First-principles data

| Crystal | Symmetry | Case | observed | Functional | Result |
|---|---|---|---|---|---|
| PbCdSn2Te4 | Imma | - | - | GGA-PBEsol | density of states within about 0.4 eV of the Fermi level 0.230 states/eV per atom |
| BaPtCdGa2 | I-4m2 | -0.75% uniaxial strain along [110] | - | GGA-PBEsol | volume 22.3 Å³/atom |
| Mg3S2Te | P-3m1 | -3% uniaxial strain along [11-20] | - | HSE06 | mean transverse strain 0.719 % |
| monoclinic Sn₂Cd₃Se₂Te₃ | C2/m | - | - | r²SCAN | calculated band gap 0.00 eV |
| Au3Cu | I4/mmm | - | Au3Cu (ordered L1_2, Pm-3m): band gap = 0 eV (metallic, no gap) | rMS-RPBEl | calculated band gap 0.00 eV |
| hexagonal Ta₄InC₂As | P6̄m2 | - | - | PET-OMat-S (machine-learned potential) | volume 15.2 Å³/atom |
| W | Im-3m | - | - | PBEsol+SOC | density of states within about 0.2 eV of the Fermi level 0.411 states/eV per atom; mean Fermi velocity 7.673 10⁵ m/s |
| Mn4AuAl5 | P4/mmm | - | - | GGA-PBEsol | density 6.870 g/cm³; mean distance to the nearest neighbour 2.581 Å; lattice constant a 2.767 Å; lattice constant c 17.42 Å; mean distance from the Au site to its 12 nearest neighbours 2.815 Å |